Computed values

## GaNiMn2 (space group Pmma)
r²SCAN+rVV10 results
ρ_calc: 7.64 g cm⁻³
cohesive energy (E_coh): 3.91 eV atom⁻¹
density of states at the Fermi energy: 0.48 per eV per atom

## Bi4Na11 (space group Pm-3m)
r2SCAN results
ρ_calc: 4.14 g cm⁻³
cohesive energy (E_coh): 1.86 eV atom⁻¹
density of states at the Fermi energy: 0.55 per eV per atom

## MnHf2Cl6 (space group P-3m1)
r²SCAN+U results
ρ_calc: 5.18 g cm⁻³
energy relative to competing phases: 78 meV atom⁻¹

## ScAuMgS3 (space group R3m)
r²SCAN+rVV10 results
ρ_calc: 4.75 g cm⁻³
energy relative to competing phases: 65 meV atom⁻¹
cohesive energy (E_coh): 4.62 eV atom⁻¹

## Li3Co2RuO6 (space group C2/m)
r²SCAN+U results
ρ_calc: 5.03 g cm⁻³
energy relative to competing phases: 4 meV atom⁻¹

## Ca2Ba (space group I4/mmm)
r2SCAN results
ρ_calc: 2.37 g cm⁻³

## quartz-type germanium(IV) oxide
r2SCAN results
ρ_calc: 4.26 g cm⁻³
cohesive energy (E_coh): 4.95 eV atom⁻¹
experiment: density 4.28 g/cm³ (hexagonal quartz-like), cohesive energy 4.9094 eV per atom (hexagonal, 0 K)

## CsMo2O13P3 (space group P2/c)
r²SCAN+U results
ρ_calc: 3.61 g cm⁻³
energy relative to competing phases: -2 meV atom⁻¹